According to r2SCAN+rVV10 on rev-vdW-DF2 geometries, an ordered monolayer of the carboxylic acid C13H26O2 (R-COOH → RCOO* + ½ H2, R = dodecyl) on clean Mo(110) (remark: this kind of calculation missed its lab check; at one density or more, a carboxylate has bent over, and binds through its carbon too) has a packing density with the lowest energy per molecule (out of 3.58, 4.09 and 4.77) of 3.58 molecules/nm².
According to RPBE//rev-vdW-DF2, the reaction SiHBr2* → SiHBr* + Br* on Si-terminated ZrSi2(021) (axes c < a < b) has an activation barrier from the adsorbed reactant of 0.61 eV.
According to RPBE//rev-vdW-DF2, the reaction Ni(cyclo[CCHCHCHCH])(Cp)* → Ni(Cp)* + cyclo[CCHCHCHCH]* on Si-terminated NiSi2(111) has an activation barrier from the adsorbed reactant of 0.48 eV.
According to PBEsol on r2SCAN geometries, the CTB on (111) in platinum in Fm-3m (stretched by 3% perpendicular to the plane, with the work term for that constant stress included) (remark: not checked against measurements) has a fault energy of 120 mJ/m².
According to LC-ωPBE-D3(BJ)/SMD//B3LYP-D4 with no outer waters, the aqueous conversion of [Cu(NO2)(H2O)5]⁺ (octahedral, doublet, ligand bound by 1 N) to [Cu(NO2)(H2O)3]⁺ (square planar, doublet, ligand bound by 1 N) (balanced by liquid water; ligand, in any protonation state: nitrite) (remark: not checked against measurements) has a standard Gibbs energy change at 25 °C of 6.2 kJ/mol.
At the HSE level, Br replacing C in zinc-blende silicon carbide shows a zero phonon line (hole capture at charge +2) of 1.39 eV, a relaxation energy (hole capture at charge +2) of 0.12 eV, an emission peak if radiative (hole capture at charge +2) of 1.26 eV and an emission width at 300 K (hole capture at charge +2) of 0.19 eV.
According to binary-encounter-Bethe (BEB) theory on Hartree-Fock orbitals with an ωB97M-V threshold, gaseous TaF5(C2H4) (name: (ethylene)pentafluorotantalum) (remark: not checked against measurements; Hartree-Fock's electronic state may differ from DFT's) has a total electron-impact ionization cross section at 100 eV of 11.9 Å², a total electron-impact ionization cross section at 200 eV of 10.9 Å², a total electron-impact ionization cross section at 500 eV of 7.11 Å² and a total electron-impact ionization cross section at 1000 eV of 4.51 Å².
At the r2SCAN-D4/SMD//B3LYP-D4 level, HF<sub>2</sub>⁻-induced Si–Si bond breaking in water at SiH-Si underneath the dimer of the H-passivated Si9 cage mimicking Si(100) (microsolvated by 3 additional H2O, c(etchant) = 1 mol/L, direct path without an adduct) (remark: this method missed its lab check; a lower path may exist) shows a Gibbs energy barrier at 25 °C (largest rise from the reactants or any minimum reached first) of 112.5 kJ/mol and a log10 of the Eyring rate per bond in s⁻¹ (25 °C, 1 mol/L of etchant) of -6.9.
At the HSE06 ΔSCF on r2SCAN+rVV10 geometries level, an O atom (in C6H18HfN3OZn; bonded to Hf and Zn; accepting an H bond from O) of the adsorbed product of the step Zn-O-H* + Hf(NMe2)4 → Zn-O-Hf(NMe2)3* + HNMe2 (earlier: ZnMe2 binds at O-H and loses Me as CH4, then H2O replaces the grafted group's Me with OH, releasing CH4) on hydroxylated α-cristobalite SiO<sub>2</sub>(101) (single silanols, 4.9 OH/nm²) (0.61 nm⁻² coverage) (remark: its lab check passed, but had no case like this; the product may have lower forms) shows a core-level O 1s binding energy (from the vacuum level of the adsorbate-free surface, calibrated to one measured line) of 535.49 eV and a core-level O 1s binding-energy shift (relative to the substrate's own line) of -2.46 eV.
At the B3LYP-D4/C-PCM level, the transition state of the first step of aqueous silicon–nitrogen bond cleavage by H<sub>3</sub>PO<sub>4</sub> in the silicon nitride model compound Si(NH<sub>2</sub>)<sub>2</sub>F–NHSiH<sub>3</sub> (1 further explicit water, etchant at 1 mol/L, associative path; at this point: Si-O forms) shows a Si-N distance (bond to the leaving group) of 1.683 Å, a magnitude of the imaginary frequency of 35 cm-1, a Si-O distance (forming bond) of 2.816 Å and an angle between the forming bond and the bond to the leaving group of 73 degrees.
At the HSE06 on r2SCAN+rVV10 geometries level, wurtzite AlN carrying Hf on the cation sublattice at 8.33% site occupancy and C on the anion sublattice at 8.33% site occupancy (σ = 0, Al<sub>44</sub>Hf<sub>4</sub>C<sub>4</sub>N<sub>44</sub> SQS (one configuration), homogeneous P reversal, wurtzite → h-BN-like → inverted wurtzite) shows a computed band gap (at the transition state) of 3.48 eV.
According to HSE, B on Si's site next to C on N's site in β-Si3N4 in P63/m (charge +1, spin 1/2, on the N site with 3 Si at a mean 1.73 Å, about C1 symmetry, nucleus: Si with 3 N at 1.72 to 1.73 Å and 1 C at 1.88 Å, 1.88 Å from the atom with the most spin) has a net spin on the atom (in its Voronoi cell) of 0.007 electrons, a net s spin on the atom (in its PAW sphere) of -0.004 electrons, a net p spin on the atom (in its PAW sphere) of -0.005 electrons and a net d spin on the atom (in its PAW sphere) of 0.007 electrons.